DFT results

HSE06 gives interstitial H near the Si3N4/GaN(1-100) interface (4.6 Å into the amorphous Si3N4 from interface 2, bonded to 1 N at charge +1, bonded to 1 Si at charge -1) (remark: one site in one model) a net spin polarization N↑ − N↓ in charge state +1 of 0.00 μ_B, a nearest-neighbor distance of the H atom, to N, charge state +1 of 1.013 Å and an IAO partial charge on H (charge state +1) of 0.31 e.
HSE06 predicts that the oxygen interstitial (O_i) in the vicinity of the SiO2–4H-SiC(11-20) interface (1.7 Å into the 4H-SiC from interface 2, bonded to 3 Si at charge +2, bonded to 1 C + 1 Si at charge -2) (remark: one site in one model; the defect moves or rebonds away from this site) has a net spin polarization N↑ − N↓ in charge state +1 of 1 μ_B, a nearest-neighbor distance of the O atom, to Si, charge state +1 of 1.809 Å, an IAO partial charge on O (charge state +1) of -0.78 e and a largest Hirshfeld atomic magnetic moment, on C, in charge state +1 of 0.39 μ_B.